Computed values

c-Si(0 0 1), 16.3 Å film, hydrogen-capped
functional: DFT (r2SCAN)
surface energy referenced to the bulk and molecular H₂: 0.521 J/m^2

hexagonal BaO₃Ti in No. 194, neutral V_O (site 2 of 2), 30-atom cell
functional: DFT (PBE)
remark: doubtful: the moment doesn't fit the electron count, so bands are partly filled on this k-mesh
net spin magnetic moment per cell: 0.939 μ_B
largest on-site spin moment: 0.083 μ_B